DFT results

Within HSE06 on r²SCAN geometries, an O atom (bonded to 1 Ga and 3 Zn; 2.82 Å from the defect) at an O vacancy holding one H (charge -1; as H on metal; the missing O was bonded to 2 In and 2 Zn; nearest metals Zn at 2.1 Å, In at 2.2 Å, In at 2.3 Å, Zn at 2.3 Å and Ga at 3.4 Å) in reduced-density amorphous InGaZnO$_{4}$ (ρ = 5.24 g cm⁻³) (remark: such values missed their lab check; a learned potential made the glass; it may ionize in a larger cell; metals trap two of the electrons, and in HSE06 such forms are almost never as stable as charge +1) is found to have a ¹⁷O C_Q of -3.15 MHz.